Calculated properties

MgNiCr2O8 (space group C2/m) by PBE+U (remark: doubtful: it includes the strain energy of another functional's geometry) => ΔH_mix relative to MgCrO4 (Cmcm) and NiCrO4 (Cmcm) -0.120 meV per atom